Calculated properties

| Crystal | Space group | Case | Theory | Cell volume per atom [Å³/atom] |
|---|---|---|---|---|
| Pt2MgGa | #123 | - | mBEEF | 14.8 |
| Li2MgZnH6 | #146 | at 3 GPa | r2SCAN | 8.3 |
| ScIn2AlN4 | #166 | - | PET-OMAD-S (machine-learned potential) | 11.1 |
| NaZnP | #129 | - | r2SCAN | 18.5 |
| CdHg3O4 | #6 | - | PET-MAD-S 1.6+D3(BJ) (machine-learned potential) | 15.2 |
| Po3TeCl4 | #8 | - | r2SCAN+D3(BJ)-ATM | 31.2 |
| TaWCoRu5 | #71 | - | r2SCAN | 13.9 |
| BaMnWO6 | #149 | - | CHGNet 0.3.0 (machine-learned potential) | 15.1 |
| RbPbSbBr4Cl2 | #5 | - | PBEsol | 38.1 |
| Li2RaSiS4 | #121 | - | PBEsol | 22.2 |
| Sc3VO4Br4 | Fmm2 | - | rVV10 | 20.0 |
| Ba3Pt3AlZn2In3 | #8 | - | r2SCAN+SOC | 26.6 |